La2BiTe (space group R-3m), P substituting for Te, 1 in 7 by MS-PBEl => average DOS within approximately ±0.4 eV of the Fermi level 0.438 states/eV per atom
Fr2MoOCl5 (space group No. 107), (100) surface plane, 3.6 Å thin film by r2SCAN+D3(BJ)-ATM (remark: doubtful: it includes the strain energy of another functional's geometry) => E_surf 0.17 J/m²
ZrCoGe (space group No. 129) by r2SCAN meta-GGA => average DOS within approximately ±0.2 eV of the Fermi level 0.747 states/eV per atom
NaYTl2Cl6 (space group R-3), (11-20) surface, 11.3 Å film by rVV10 => conduction band minimum below the vacuum level 3.43 eV